Compound	System	Functional	Remark	Energy of the transition state with respect to a lone neutral passivated site and a free H2O molecule [eV]	ΔE of the final state (reference: passivated site alone at q = 0 and free H2O) [eV]
Si DB backed by three O atoms near the Si0.5Ge0.5(001)/SiO2 interface, Si0.5Ge0.5 strained to Si	3.6 Å into the amorphous SiO2 from interface 2, total charge 0, reaction: Si-Cl + H2O → Si-OH + HCl	DFT (r2SCAN)	one path at one site in one model; not checked against measurements	1.00	-0.34